DFT results

[r2SCAN] TaAuAg [P4/nmm], (110) surface, 8.1 Å film: surface energy γ = 1.7 J m-2
[PET-MAD-S 1.6 (machine-learned potential)] TiNbRu3Al [Amm2]: average volume per atom = 15 Å3/atom
[r2SCAN+SOC] HfTiBi [Pnma], (100) surface, 10.9 Å film (remark: doubtful: it includes the strain energy of another functional's geometry): surface energy γ = 1.7 J m-2
[PET-OMAD-S (machine-learned potential)] ScAgGe [P-6m2] (remark: without LO-TO splitting): highest-frequency Γ mode without LO–TO splitting = 249 cm^-1
[r2SCAN+D4] BeSe [P4/nmm], Sb incorporated on the Se sublattice, 1/16 substitution: net spin magnetisation per cell = 1 μB, highest spin magnetic moment among all atomic sites = 0.212 μB
[r2SCAN] HfPt3Pd4 [Immm]: average volume per atom = 16 Å3/atom
[r2SCAN] NbAu2 [P6/mmm], Sb incorporated on the Nb sublattice, dopant: Sb, 16.7%: D(E) averaged from about 0.4 eV below to about 0.4 eV above E_F = 0.448 states/eV per atom
[r2SCAN] Sn2SiGe2 [Cm], P incorporated on the Ge sublattice (next to 1 Ge, 1 Si and 2 Sn), dopant: P, 25%: D(E) averaged from about 0.4 eV below to about 0.4 eV above E_F = 0.237 states/eV per atom
[r2SCAN] GeSi15 [Amm2], neutral vacant Si site (site 3 of 11), supercell of 32 atoms, under silicon-rich conditions: ΔE_f = 3.8 eV
[HSE06] GeSi3 [P31m], neutral Ge vacancy (site 1 of 2), 72-atom cell, Si-rich (remark: doubtful: it includes the strain energy of another functional's geometry): ΔE_f = 4.3 eV
[PBEsol] Co2Pt2NiAl [C2/m]: net spin moment = 0.6 μB per atom
[HSE06] Cd7ZnS8 [Amm2], In incorporated on the Cd sublattice (site 2 of 5), 1/14 substitution: calculated widest band gap in the vicinity of the Fermi level = 1.918 eV, calculated energy gap between occupied and unoccupied states = 0.000 eV
[HSE06] Hg4STe3 [R3m], Cd incorporated on the Hg sublattice (site 4 of 4), 1/16 substitution (remark: doubtful: it includes the strain energy of another functional's geometry): substitutional energy = -0.7 eV
[vdW-DF3-opt1] 2H-SiGe: average volume per atom = 21 Å3/atom
[HSE06] Sn2Si3 [Cm], neutral vacant Sn site (site 1 of 4), supercell of 30 atoms, under silicon-rich conditions (remark: doubtful: it includes the strain energy of another functional's geometry): ΔE_f = 1.7 eV
[PBEsol] Al2NP [P-4m2], O substituting for N, 1 in 8: D(E) averaged from about 0.4 eV below to about 0.4 eV above E_F = 0.063 states/eV per atom